* an O vacancy with added N near the interface of amorphous HfO2 on amorphous SiO2, 2.0 Å into the amorphous HfO2 from interface 1: HISS (remark: one site in one model; the passivant doesn't stay bonded at the defect; a nearby site is lower; a lower state of another sort isn't counted; includes a wider rearrangement of the stack; the same calculation in HSE06 missed its lab check) defect level (+4/+3) above EV of a-HfO2 1.51 eV
* H_i point defect near the interface of a-HfO2 on a-Al2O3, within amorphous HfO2, 2.7 Å off interface 1, attached to 1 O in charge state q = +1, to 2 Hf in charge state q = -1: HISS (remark: one site in one model; includes a wider rearrangement of the stack; its depth differs with its charge; the same calculation in HSE06 missed its lab check) defect level (+1/-1) above EV of a-HfO2 4.20 eV